Calculations on 2H-WS2 (P63/mmc) with Ta on 12.5% of the W sites (2.3×10²¹ cm⁻³) (bulk layered crystal, periodic array of neutral dopants, at the undoped r2SCAN+rVV10 lattice, no spin-orbit coupling) with LAK on r2SCAN+rVV10 geometries (remark: not checked against measurements) yield an energy of the conduction valley at 0.25 of the way from K to H relative to the band edge (undoped host) of 0.162 eV.

Calculations on the reaction N-H* + Ru(PhEt)(Et-chd) → N-Ru(Et-chd)(PhEt·H)* (Ru(PhEt)(Et-chd) = (1-ethyl-1,4-cyclohexadiene)(ethylbenzene)ruthenium) at a full inhibitor layer of acetylacetone (enol) (bound by Hacac + NH2* → C5H7O2* + NH3; 3.4 per nm²), less one molecule per cell, on amorphous Si$_{3}$N$_{4}$ with surface densities of 4.3 NH$_{2}$ and 4.3 NH per nm² (1.16 nm² supercell) with rev-vdW-DF2//r2SCAN+rVV10 (remark: not checked against measurements; a higher saddle may lie on the way; its edge-sharing tetrahedra may be unusually reactive; one patch of a glass that a learned potential made; the slab has a lower form) yield a transition-state level, with the zero of energy at the separated reactants of 2.11 eV, an E$_{a}$ from the adsorbed state of 2.83 eV and a shift of the transition-state energy by the inhibitor, inhibited less uninhibited surface, each at its best site of 1.05 eV.

With unimolecular rate theory on CCSD(T)//PBE0-D3(BJ), we obtain for gaseous Ru(CH2CHCHCH2)(PhEt) (10 Pa in 100 Pa of N2, PhEt: ethylbenzene) (remark: the same calculation in ωB97M-V missed its lab check on main-group rates) a log10 of an upper bound on the total one-step unimolecular decomposition rate in s⁻¹ at 100 °C of -27.2, a log10 of an upper bound on the total one-step unimolecular decomposition rate in s⁻¹ at 200 °C of -17.3, a log10 of an upper bound on the total one-step unimolecular decomposition rate in s⁻¹ at 300 °C of -10.8, a log10 of an upper bound on the total one-step unimolecular decomposition rate in s⁻¹ at 400 °C of -6.3 and a temperature where the upper bound to the summed rate of one-step unimolecular decomposition pathways equals 0.01 s⁻¹ of 530 °C.

Calculations on the reaction H2S(g) → SH* + H* (dissociative adsorption; SH goes to the In atom and H to the P atom) at two top atoms that surface each other across a trough (bare In and bare P) on clean (110)-oriented InP surface (1.47 nm² supercell) with r2SCAN+rVV10 yield a post-reaction bond distance R(S-In) of the newly formed bond of 2.47 Å and a post-reaction bond distance R(H-P) of the newly formed bond of 1.42 Å.

With PBEsol, we obtain for polar orthorhombic (Pca21) Hf0.5Zr0.5O2 with Ge on 3.12% of the cation sites and uncompensated vacancies on 3.12% of the O sites (stress-free, one quasi-random Zr16Hf15GeO62 cell, single domain, axis 1 the long one and 3 along the polarization as counted from fluorite) (remark: not checked against measurements) a C$_{44}$ of 81 GPa, a C$_{55}$ of 81 GPa and a C$_{66}$ of 112 GPa.

Calculations on an O atom (bonded to 3 In; to 3 In and 1 Zn without the defect; 2.95 Å from the defect) at interstitial H (charge +1; as a hydroxyl; nearest metals In at 2.5 Å, Zn at 2.5 Å, Zn at 2.5 Å, Zn at 2.7 Å and In at 2.8 Å) in a-InGaZnO (In:Ga:Zn = 1:1:4) with LAK on r2SCAN geometries (remark: such values missed their lab check; a learned potential made the glass; includes a lasting rearrangement of the glass) yield a ¹⁷O quadrupolar coupling constant C_Q of 3.76 MHz.

With ωB97X-D3(BJ), we obtain for gaseous GeH2(NMe3)⁺ (doublet, cation of: dihydrido(trimethylamine)germanium) a central atom–ligand distance d(Ge–H) of 1.538 Å, a distance between Ge and N of 1.991 Å, a θ_H-Ge-H of 116 ° and a H-Ge-N bond angle of 102 °.

Calculations on Ag interstitial in hydrogenated amorphous silicon (a-Si:H, 10 at.% H) (charge q = +1, average of all cells) with r2SCAN+rVV10 on r2SCAN geometries (remark: not checked against measurements; a learned potential made the glass) yield an activation barrier for moving 10 Å from the ground-state site of 1.15 eV.

With LAK, we obtain for V_N in the a-Al$_{2}$O$_{3}$/TaN(001) stack (two TaN(001) electrodes, O excess of 4.8 nm⁻²) (depth in electrode 4.4 Å (from interface 1), coordination 6 Ta, sheet density 8.0×10¹³ cm⁻²) (remark: one site in one model; only its sign was checked against measurements) an electron Schottky barrier shift (positive if the effective work function rises) of 0.12 eV.

Calculations on AlMe3 adsorbed on bare Ge(100), with buckled dimers (p(2×2)) (coverage 0.78 per nm², intact) with r2SCAN+rVV10 (remark: at best metastable, as a reacted form is lower in r2SCAN+rVV10) yield a Bader net charge on the adsorbed molecule or its fragments of 0.28 e and a vacuum-level change caused by the adsorbate of -0.38 eV.

Calculations on bis(ethylcyclopentadienyl)ruthenium adsorbed on a full inhibitor layer of butylphosphonic acid (bound by BuPO3H2 + OH* → PC4H10O3* + H2O; 3.3 per nm²) on amorphous HfO$_{2}$ film surface with an areal OH density of 6.7/nm² (10 Pa gas pressure, 1.19 nm² cell) with transition-state theory on HSE06-D3(BJ)//r2SCAN+rVV10 (remark: not checked against measurements; one patch of a glass that a learned potential made; with estimated vibrations) yield a lg θ$_{eq}$ for molecular adsorption at 250 °C, with no reactions considered of -7.6.

With HSE06, we obtain for an adatom of In on free-standing monolayer 1T-HfS2 (remark: such sites, shapes and spins missed their lab check) a net spin polarization N_↑ − N_↓ in the +2 charge state of 1 Bohr magnetons, a nearest-neighbour In–S distance in charge state +2 of 2.62 Å, a vertical distance of In above the outermost atomic plane, charge +2 of 1.66 Å, a net atomic charge of In from Bader analysis, charge state +2 of 1.08 e, a net spin polarization N_↑ − N_↓ in the +1 charge state of 0.0 Bohr magnetons and a nearest-neighbour In–S distance in charge state +1 of 3.00 Å.

With ωB97X-D3(BJ), we obtain for the product complex of the gas-phase silylation Mo(CH2CHCH2)Cp(CO)2 + SiH4 → Mo(SiH3)Cp(CO)2 + CH3CHCH2 (singlet) a H–C separation for the bond created by the reaction of 1.10 Å and a Mayer bond order for the hydrogen–carbon bond established in the course of the reaction of 0.96.

Calculations on an O atom (bonded to 2 In and 1 Ga at 1.86 to 2.18 Å) in a-InGaZnO (In:Ga:Zn = 2:1:1) (quenched, defect-free, sample ID 3) with r2SCAN (remark: such values missed their lab check; a learned potential made the glass) yield a ¹⁷O quadrupolar coupling constant C_Q of -4.64 MHz and an electric field gradient asymmetry parameter of 0.78.

With LAK on r2SCAN geometries, we obtain for an O atom (bonded to 1 Ga and 2 Zn; to 1 In, 1 Ga and 2 Zn without the defect; 3.30 Å from the defect) at interstitial H (charge +1; as a hydroxyl; nearest metals Zn at 2.3 Å, Zn at 2.4 Å, In at 2.7 Å, In at 2.8 Å and Ga at 2.9 Å) in a-InGaZnO (In:Ga:Zn = 4:2:3) (remark: such values missed their lab check; a learned potential made the glass; the structure isn't a minimum in HSE06; includes a lasting rearrangement of the glass) a ¹⁷O quadrupolar coupling constant C_Q of 3.99 MHz.

With PBEsol, we obtain for the Si-terminated fluorite CoSi2(111) / 8.2 Cl atoms per nm² / Si-terminated fluorite CoSi2(111) junction (listed from the bottom up, close-packed rows parallel, the two leads aligned) (remark: the same calculation in r2SCAN missed its lab check; an idealized interface; a small or negative work is unsure; a lower structure may exist) a work of separation at the weakest cut of 0.05 J/m2.

With harmonic transition-state theory on rev-vdW-DF2, we obtain for dissociation of adsorbed SiFI3 into SiI3* and F* on Si-terminated NbSi2(10-12) (remark: this method missed its lab check on barriers; the path may rise further; only an estimate, as no saddle converged) a decadic logarithm of the forward rate coefficient in s⁻¹ at 200 °C of 9.3, a decadic logarithm of the forward rate coefficient in s⁻¹ at 300 °C of 9.8, a decadic logarithm of the forward rate coefficient in s⁻¹ at 400 °C of 10.3, a log10 of the reverse rate constant in s⁻¹ at 300 °C, per site at unit coverages of 1.6 and a log10 of the reaction probability per gas-surface collision at 300 °C of -1.2.

Calculations on gaseous Pt(SiH3)(CH3)(CO)2 with ωB97X-D3(BJ) yield a dipole moment μ of 2.57 D.

Calculations on gaseous AlMe2(CH2tBu) (name: dimethyl(neopentyl)aluminium) with PBE0-D3(BJ)//ωB97X-D3(BJ) yield a vertical IE of 8.83 eV and an adiabatic ionisation energy of 7.98 eV.

With PBEsol + defect scattering theory, we obtain for Si on Al's site in Ni2Al3 [P-3m1] (the 1a Al site) (remark: not checked against measurements) a direction-averaged residual resistivity per atomic percent in the dilute limit of 1.39 μΩ cm per at.%.

Calculations on C$_\text{O}$ in bixbyite In$_{2}$O$_{3}$ [Ia-3] (defect charge +4, off-center C resembling an interstitial next to a vacancy, scattering by free carriers excluded, 1e20 defects per cm³) with PBEsol (partly with r2SCAN force constants) + T-matrix and Boltzmann transport (remark: the same calculation in r2SCAN missed its lab check on dopants that give free carriers; the defect's scattering is probably a little low; the change in the bonds probably reaches beyond the atoms calculated; rough, as an atom is too loosely held to be harmonic) yield an average inverse relaxation time for phonon-defect scattering at 0.5 THz of 0.36 ns⁻¹, an average inverse relaxation time for phonon-defect scattering at 1 THz of 6.0 ns⁻¹, an average inverse relaxation time for phonon-defect scattering at 1.5 THz of 34 ns⁻¹, an average inverse relaxation time for phonon-defect scattering at 2 THz of 120 ns⁻¹, an average inverse relaxation time for phonon-defect scattering at 3 THz of 170 ns⁻¹ and an average inverse relaxation time for phonon-defect scattering at 4 THz of 150 ns⁻¹.

Calculations on the electron-attachment-induced fragmentation of vapor-phase PO$_{2}$ into PO⁻ and neutral O with ωB97M-V//ωB97X-D3(BJ) (remark: not checked against measurements) yield a thermodynamic threshold energy at 0 K of 4.06 eV.

Calculations on gaseous MoF2Cl3 (name: trichlorodifluoromolybdenum) with ωB97M-V//ωB97X-D3(BJ) (remark: not checked against measurements) yield an adiabatic ionisation energy of 9.57 eV, a vertical electron affinity EA_v of 3.66 eV, an EA_ad of 4.13 eV and a VDE of the anion of 4.47 eV.

Calculations on the vacancy-mediated jump of one Co solute atom into an adjacent vacant Al site in Al [Fm-3m] (jump distance 2.83 Å, fractional displacement (0, 0.5, 0.5)) with RPBE + a wind-force scattering model (remark: the same calculation in r2SCAN missed its lab check; the functionals differ widely) yield a wind effective valence times resistivity, K, with the current parallel to the atomic jump (negative sign for a wind force along the electron flow) of -712 μΩ cm.

With PBEsol on rescaled r2SCAN geometries, we obtain for the Ti–Ti solute pair (both atoms on Cu lattice sites) in Cu [Fm-3m] (separated by 4.40 Å, their lattice sites by 4.37 Å, 2 host atoms adjacent to both, 108-site supercell) (remark: the same calculation in r2SCAN missed its lab check on indium's pairs in Cu and Ag; the interaction reaches far, so further shells and periodic images may matter) an E$_{b}$ (positive if bound) of 0.103 eV.

Calculations on the gas-phase dissociative ionization e⁻ + Ru(allyl)(CO) → Ru(allyl) + CO⁺ + 2 e⁻ with ωB97M-V//ωB97X-D3(BJ) (remark: not checked against measurements) yield a thermodynamic threshold energy at 0 K of 16.19 eV.

With r2SCAN+rVV10//rev-vdW-DF2, we obtain for NH2 adsorbed on Mo(110) precovered with 1.7 (Cp) per nm² (1.75 nm² cell) (remark: the same calculation in rev-vdW-DF2 missed its lab check on clean surfaces) an E$_{form}$ using NH$_{3}$ gas and H$_{2}$ gas as references of -1.22 eV.

Calculations on AlLu$_{2}$Ni$_{2}$ [Immm] (crystal structure from r²SCAN, cell edges a, b, c in order of increasing length) with HSE06 + Boltzmann transport with a constant mean free path (remark: the same calculation in r2SCAN missed its lab check; so anisotropic that a polycrystal's value can lie far from the mean) yield an apparent carrier concentration from the magnitude of the mean Hall coefficient at 295 K of 7.20 ×10²² cm⁻³ and a Hall mobility μ$_{H}$ at 295 K per nanometer of mean free path of 0.622 cm²/Vs.

Calculations on a 2-atom Cu cluster on the bare, p(2×2)-reconstructed Si(100) surface with buckled dimers (lowest-energy isomer identified, without surface reaction) with PBEsol (remark: the same calculation in r2SCAN+rVV10 missed its lab check; may include a change of the surface itself; an atom lies within the surface) yield a per-atom dissociation energy of the supported cluster into isolated adatoms of 0.09 eV, an adatom detachment energy (one atom, final state an isolated adatom) of 0.18 eV, an E$_{form}$ per atom (vs. bulk metal) of 0.68 eV and an E$_{b}$ = (E$_{slab}$ + n E$_{atom}$ − E$_{cluster}$/slab)/n of 3.40 eV.

With vdW-DF2, we obtain for Ta(NMe2)5 adsorbed on bare Co(0001) (molecular adsorption, coverage 0.68 nm⁻²) (remark: the same calculation in r2SCAN+rVV10 missed its lab check) an adsorption energy (negative if bound) of -0.83 eV.

Calculations on the gas-phase dissociation MoBr⁺ → Mo + Br⁺ with ωB97M-V//ωB97X-D3(BJ) (remark: not checked against measurements; includes a large, rough spin-orbit shift) yield a dissociation energy at 0 K of 6.96 eV.

With r2SCAN, we obtain for an O atom (bonded to 3 In and 1 Ga; 3.95 Å from the defect) at an O vacancy holding one H (charge -1; as H on metal; the missing O was bonded to 2 In and 2 Zn; nearest metals In at 1.3 Å, In at 1.7 Å, In at 2.8 Å, Zn at 3.8 Å and Ga at 3.8 Å) in a-InGaZnO (In:Ga:Zn = 3:1:2) (remark: such values missed their lab check; a learned potential made the glass; metals trap two of the electrons, and in HSE06 such forms are almost never as stable as charge +1) a ¹⁷O quadrupolar coupling constant C_Q of -2.02 MHz and an electric field gradient asymmetry parameter of 0.84.